DFT-PBEsol run on orthorhombic PdCoB (Fmmm, No. 69) finished: density of states within about 0.2 eV of the Fermi level = 0.909 states/eV per atom, spin polarisation near the Fermi level = -50.01 %, largest spin moment on one atom = 1.097 μB
vdW-DF-cx run on ε-iron, 6 GPa finished: density of states within about 0.2 eV of the Fermi level = 1.134 states/eV per atom, mean Fermi velocity = 3.828 10⁵ m/s
DFT (LDA) run on tetragonal Ta2MnFe (P4/mmm, No. 123) finished: density of states within about 0.2 eV of the Fermi level = 0.713 states/eV per atom, mean Fermi velocity = 3.480 10⁵ m/s, spin polarisation near the Fermi level = 49.85 %, largest spin moment on one atom = 0.787 μB
DFT (r2SCAN) run on cubic YPb2PS6 (Fm-3m, No. 225) finished: density of states within about 0.2 eV of the Fermi level = 0.245 states/eV per atom